Calculated properties

Task: estimate the r²SCAN+U result for triclinic potassium manganese vanadium oxide (K2Mn2V9O17) (P1).
Answer: D_calc 4.14 g/cc and energy relative to the most stable decomposition products 26 meV per atom

Q: What does DFT (PBE) give for cubic intermetallic ReMn2 (Fd-3m)?
A: The modulus of rigidity (G) is 164 GPa and the elastic modulus (E) is 422 GPa.

Task: estimate the PBE+D3 result for PBrCl2 (Pnma).
Answer: volume per atom 29.9 Å³ per atom

Task: estimate the DFT (PBE) result for tetragonal uranium tantalum silicide (UTa4Si3) (I4/mcm).
Answer: net spin moment 0.07 Bohr magnetons per atom

Q: What does DFT (r2SCAN) give for lacroixite (NaAl(PO4)F)?
A: The D_calc is 3.33 g/cc, the energy relative to the most stable decomposition products is -23 meV per atom and the cohesive energy of the solid is 5.47 eV/atom.
Measurements on it find a density of 3.29 g/cm³ (lacroixite, monoclinic).

Q: What does DFT (r2SCAN) give for rhombohedral tribarium dinitride (R-3c)?
A: The D_calc is 5.52 g/cc and the cohesive energy of the solid is 3.64 eV/atom.
In experiments on Ba3N2 (phase not stated), the density is 4.78 g/cm³ (298 K).

Q: What does r²SCAN+rVV10 give for orthorhombic intermetallic MnRhBi3 (Cmmm)?
A: The D_calc is 10.42 g/cc, the energy relative to the most stable decomposition products is 17 meV per atom, the cohesive energy of the solid is 3.55 eV/atom and the electronic density of states at the Fermi level N(E_F) is 0.38 per eV per atom.

Q: What does DFT (r2SCAN) give for hexagonal intermetallic UNi2Ga (P63/mmc)?
A: The max. atomic moment is 1.88 μB, the magnetisation μ_0M is 0.00 T, the magnitude of the spin polarisation P at the Fermi energy is 0.0 % and the energy change from FM to the most stable non-FM ordering is -24 meV per magnetic atom.

Task: estimate the r²SCAN+rVV10 result for monoclinic La2CI2 (P2/m).
Answer: net spin moment 0.00 Bohr magnetons per atom

Q: What does PBEsol+DMFT at 600 K with a fixed double counting, paramagnetic give for VNi2Sb3 (Cmcm) (double counting: fixed, kelvin: 600)?
A: The E_g (DMFT, paramagnetic) is 0.0 eV, the correlation-induced mass enhancement calculated with DMFT is 1.8, the γ_DMFT per f.u. is 15.3 mJ/(mol K²), the largest long-lived local moment along one axis in paramagnetic DMFT is 1.1 μB and the maximum DMFT instantaneous local moment √⟨m_z²⟩ is 2.21 μB.

Q: What does DFT (r2SCAN) give for orthorhombic Zr3N3SBr (Cmcm)?
A: The formation energy from the elements is -1.84 eV/atom.

Task: estimate the r²SCAN+U+rVV10 result for Mn(OH)3 (P212121).
Answer: net spin moment 0.57 Bohr magnetons per atom